Computed values

- RbNaPtC6N6 (P312): LDA (remark: doubtful: it includes the strain energy of another functional's geometry) enthalpy of mixing ΔH<sub>mix</sub> from the P-31m end members Na<sub>2</sub>PtC<sub>6</sub>N<sub>6</sub> and Rb<sub>2</sub>PtC<sub>6</sub>N<sub>6</sub> 3.326 meV per atom